Computed values

cubic RuPtGa2 (space group Fm-3m) by r2SCAN -> volume 14.0 Å³ per atom
cubic In4BiP3 (space group P-43m) by LDA -> volume 27.2 Å³ per atom
MgTiGa2 (space group P4/mmm), +1.6% uniaxial strain along [001] by LDA -> volume 15.7 Å³ per atom
Ta2PtAg3 (space group R-3m) by r2SCAN+SOC -> volume 17.1 Å³ per atom